DFT results

Task: estimate the r2SCAN ΔSCF on r2SCAN+rVV10 geometries result for a surface Ti atom (bonded to 5 N, and to N of the adsorbate; 0.1 Å below the adsorbate-free surface's top heavy atom) beside intact adsorbed aniline on clean (100) surface of TiN (surface concentration Γ = 0.86 nm⁻²) (remark: its lab check passed, but had no case like this; its calibration, in a metal, may not carry over).
Answer: core-level Ti 2p3/2 binding energy (from the Fermi level, calibrated to one measured line) 454.83 eV

Q: What does r2SCAN ΔSCF on r2SCAN+rVV10 geometries give for a surface Ti atom (bonded to 8 Si, and to I of the adsorbate; 0.1 Å above the adsorbate-free surface's top heavy atom; one of 2 alike) beside intact adsorbed HfI4 on bare (001) surface of C54-TiSi2 (surface concentration Γ = 0.64 nm⁻²) (remark: its lab check passed, but had no case like this; the thin slab distorts; the surface is metastable, as it has a lower form; its calibration, in a metal, may not carry over)?
A: The core-level Ti 2p3/2 binding energy (from the Fermi level, calibrated to one measured line) is 453.98 eV.

Q: What does HSE06 ΔSCF on r2SCAN+rVV10 geometries give for a surface Ti atom (bonded to 5 O, and to O of the adsorbate; 1.2 Å below the adsorbate-free surface's top heavy atom) beside the adsorbed product of the step MoO2Cl2 → MoO2Cl* + Cl* on bare rutile TiO2(110) (coverage 0.87 per nm²) (remark: its lab check passed, but had no case like this; its calibration, in a metal, may not carry over; the product may have lower forms; less sure for a transition metal in a compound)?
A: The core-level Ti 2p3/2 binding energy (from the vacuum level of the adsorbate-free surface, calibrated to one measured line) is 464.37 eV.

Task: estimate the LAK ΔSCF on r2SCAN geometries result for a Ti atom (bonded to 1 O at 1.92 Å, 4 N at 1.94 to 2.13 Å and 1 F at 2.33 Å; bonded to the added F; in the electrode's outer plane) at F on N's site (in the electrode's outer plane) in a stack of monoclinic HfO2(010) between TiN(001) electrodes with 3.7 more O per nm² (remark: atoms' shifts narrowly missed their lab check; one small model of the interface).
Answer: core-level Ti 2p3/2 binding energy (from the Fermi level, calibrated to one measured line) 455.49 eV and core-level Ti 2p binding-energy shift (relative to the mean line inside the electrode without the defect) 0.66 eV

Task: estimate the PBEsol ΔSCF on r2SCAN+rVV10 geometries result for a Ti atom (bonded to 4 F, and to Co of the surface) of intact adsorbed TiF4 on clean CoSi2(111) surface with Si–Co–Si trilayer termination (surface concentration Γ = 0.91 nm⁻²) (remark: its lab check passed, but had no case like this; its calibration, in a metal, may not carry over; less sure for a transition metal in a compound).
Answer: core-level Ti 2p3/2 binding energy (from the Fermi level, calibrated to one measured line) 455.83 eV

Q: What does r2SCAN ΔSCF give for a Ti atom (bonded to 5 N at 2.00 to 2.38 Å, 1 O at 2.20 Å and 1 Cl at 2.39 Å; bonded to the added Cl; in the electrode's outer plane) at Cl on O's site (2.1 Å into the monoclinic ZrO2(010) from the electrode's outer plane) in a stack of metal-insulator-metal stack of monoclinic (010) ZrO2 with (001) TiN electrodes and an additional oxygen dose of 5.5 × 10¹⁴ atoms/cm² (remark: atoms' shifts narrowly missed their lab check; one small model of the interface)?
A: The core-level Ti 2p3/2 binding energy (from the Fermi level, calibrated to one measured line) is 455.77 eV and the core-level Ti 2p binding-energy shift (relative to the mean line inside the electrode without the defect) is 0.72 eV.

Task: estimate the r2SCAN ΔSCF on r2SCAN+rVV10 geometries result for a surface Ti atom (bonded to 6 C; 2.2 Å below the surface's top heavy atom; one of 13 alike) of clean (100) surface of TiC (remark: its lab check passed, but had no case like this; its calibration, in a metal, may not carry over).
Answer: core-level Ti 2p3/2 binding energy (from the Fermi level, calibrated to one measured line) 454.36 eV

Q: What does PBEsol ΔSCF on r2SCAN+rVV10 geometries give for a Ti atom (in Br3Ti; bonded to 3 Br, and to Ru and 2 Al of the surface) of reacted TiBr4 (split into Br3Ti (on Al and Ru) and Br (on Ru)) on bare RuAl(110) (coverage 1.00 per nm²) (remark: its lab check passed, but had no case like this; its calibration, in a metal, may not carry over; other products may be lower; less sure for a transition metal in a compound)?
A: The core-level Ti 2p3/2 binding energy (from the Fermi level, calibrated to one measured line) is 454.48 eV.

Task: estimate the LAK ΔSCF on r2SCAN geometries result for a Ti atom (bonded to 1 O at 1.99 Å, 1 C at 2.10 Å and 3 Al at 2.75 to 3.11 Å; in the electrode's outer plane) in a stack of amorphous HfO2 capacitor with Ti3AlC(001) electrodes (remark: atoms' shifts narrowly missed their lab check; one small model of the interface; the stack's own moments are left out).
Answer: core-level Ti 2p3/2 binding energy (from the Fermi level, calibrated to one measured line) 454.74 eV and core-level Ti 2p binding-energy shift (relative to the mean line inside the electrode) 0.57 eV

Q: What does r2SCAN ΔSCF give for a Ti atom (bonded to 4 N at 2.02 to 2.15 Å and 2 O at 2.03 to 2.22 Å; 2.2 Å from the defect's centre; in the electrode's outer plane) at an N vacancy (in the electrode's outer plane) in a stack of amorphous Al2O3 layer between (001)-oriented TiN electrodes with an additional 5.2 oxygen atoms per square nanometre (remark: atoms' shifts narrowly missed their lab check; one small model of the interface; the stack has a lower, rebuilt form; includes a wider rearrangement of the stack; atoms move off their sites)?
A: The core-level Ti 2p3/2 binding energy (from the Fermi level, calibrated to one measured line) is 455.83 eV and the core-level Ti 2p binding-energy shift (relative to the mean line inside the electrode without the defect) is 0.80 eV.

Task: estimate the r2SCAN ΔSCF on HSE06 geometries result for an added Ti atom (bonded to 6 O at 2.14 to 2.67 Å and 1 Si at 2.61 Å; at the interface) at Ti on Hf's site (charge -4; spin moment 2 μB; at the interface) in a stack of bilayer of a-HfO2 on top of a-SiO2 (remark: atoms' shifts narrowly missed their lab check; one small model of the interface; the mean of any spin-split line; includes a wider rearrangement of the stack; atoms move off their sites).
Answer: core-level Ti 2p3/2 binding energy (from the valence band maximum of amorphous HfO2, calibrated to one measured line) 451.60 eV

Q: What does HSE06 ΔSCF on r2SCAN+rVV10 geometries give for a Ti atom (bonded to 4 N, and to 2 Si of the surface) of intact adsorbed Ti(NMe2)4 on unpassivated silicon (100) in the p(2×2) tilted-dimer structure (surface concentration Γ = 0.85 nm⁻²) (remark: its lab check passed, but had no case like this; partly dissociated, with a bond stretched by over 18%; its calibration, in a metal, may not carry over; less sure, as electrons probably drifted into a level that the hole pulls down; less sure for a transition metal in a compound)?
A: The core-level Ti 2p3/2 binding energy (from the vacuum level of the adsorbate-free surface, calibrated to one measured line) is 460.62 eV.

Task: estimate the r2SCAN ΔSCF on r2SCAN+rVV10 geometries result for a Ti atom (bonded to 3 N and 5 C) of gaseous (cyclopentadienyl)tris(dimethylamido)titanium (TiCp(NMe2)3) (isolated molecule) (remark: its calibration, in a metal, may not carry over; less sure for a transition metal in a compound).
Answer: core-level Ti 2p3/2 binding energy (from the vacuum level, calibrated to one measured line) 460.72 eV

Q: What does PBEsol ΔSCF on r2SCAN+rVV10 geometries give for a Ti atom (in I2Ti; bonded to 2 I, and to 4 Ir of the surface) of reacted TiI4 (split into I2Ti (on Ir) and 2 × I (on Ir)) on bare Ir(111) (coverage 0.98 per nm²) (remark: its lab check passed, but had no case like this; its calibration, in a metal, may not carry over; other products may be lower; less sure for a transition metal in a compound)?
A: The core-level Ti 2p3/2 binding energy (from the Fermi level, calibrated to one measured line) is 454.35 eV.

Q: What does PBEsol ΔSCF on r2SCAN+rVV10 geometries give for a Ti atom (in C6H18N3Ti; bonded to 3 N, and to O of the surface) of reacted Ti(NMe2)4 (split into C6H18N3Ti (on O and Zn) and C2H6N (on Ga)) on InGaZnO4 (amorphous, bare surface) (surface concentration Γ = 0.86 nm⁻²) (remark: its lab check passed, but had no case like this; one small patch, and a learned potential made the glass; its calibration, in a metal, may not carry over; other products may be lower; less sure, as electrons probably drifted into a level that the hole pulls down; less sure for a transition metal in a compound)?
A: The core-level Ti 2p3/2 binding energy (from the vacuum level of the adsorbate-free surface, calibrated to one measured line) is 462.31 eV.

Task: estimate the RPBE ΔSCF on r2SCAN+rVV10 geometries result for a Ti atom (bonded to 12 C) of gaseous bis(cyclopentadienyl)dimethyltitanium (TiCp2Me2) (one molecule in free space) (remark: its calibration, in a metal, may not carry over; less sure for a transition metal in a compound).
Answer: core-level Ti 2p3/2 binding energy (from the vacuum level, calibrated to one measured line) 460.94 eV

Q: What does LAK ΔSCF on r2SCAN geometries give for the mean line of the regular Ti atoms inside the electrode in a stack of orthorhombic Hf0.5Zr0.5O2 between TiN(111) electrodes with 5.6 more O per nm² (remark: one small model of the interface; the oxide has a head-to-head domain wall)?
A: The core-level Ti 2p3/2 binding energy (from the Fermi level, calibrated to one measured line) is 455.02 eV.

Task: estimate the r2SCAN ΔSCF on r2SCAN+rVV10 geometries result for a Ti atom (bonded to 4 N, and to N of the surface) of intact adsorbed Ti(NMe2)4 on amorphous Si3N4 with areal densities of 4.3 × 10¹⁴ NH2/cm² and 4.3 × 10¹⁴ NH/cm² (surface concentration Γ = 0.86 nm⁻²) (remark: its lab check passed, but had no case like this; one small patch, and a learned potential made the glass; the surface is metastable, as it has a lower form; partly dissociated, with a bond stretched by over 18%; its calibration, in a metal, may not carry over; a bond of the surface opens; less sure, as electrons probably drifted into a level that the hole pulls down; less sure for a transition metal in a compound).
Answer: core-level Ti 2p3/2 binding energy (from the vacuum level of the adsorbate-free surface, calibrated to one measured line) 460.36 eV

Task: estimate the LAK ΔSCF on r2SCAN geometries result for a Ti atom (bonded to 6 N at 1.88 to 2.41 Å; bonded to the added N; 0.3 Å outside the electrode's outer plane against the amorphous HfO2) at interstitial N (2.1 Å into the amorphous HfO2 from the electrode's outer plane) in a stack of a-HfO2/a-SiO2 between TiN(001) electrodes with 1.7 extra O atoms per nm² (remark: atoms' shifts narrowly missed their lab check; one small model of the interface; includes a wider rearrangement of the stack).
Answer: core-level Ti 2p3/2 binding energy (from the Fermi level, calibrated to one measured line) 455.74 eV and core-level Ti 2p binding-energy shift (relative to the mean line inside the electrode without the defect) 0.74 eV

Q: What does PBEsol ΔSCF on r2SCAN+rVV10 geometries give for a Ti atom (in ITi; bonded to I, and to 2 O and 2 Ru of the surface) of reacted TiI4 (split into ITi (on O and Ru) and 3 × I (on Ru)) on Ru(0001), with a quarter layer of O in hcp hollows (2×2) (coverage 0.99 per nm²) (remark: its lab check passed, but had no case like this; its calibration, in a metal, may not carry over; other products may be lower; less sure for a transition metal in a compound)?
A: The core-level Ti 2p3/2 binding energy (from the Fermi level, calibrated to one measured line) is 454.70 eV.